compound	system	theory	remark	d$_{NN}$ of Ca [Å]
interstitial Ca in H-free amorphous SiOC at 9% C	charge 0, mean over cells' lowest sites	DFT (r2SCAN)	this method missed its lab check; the glass is a bond-switching model	2.16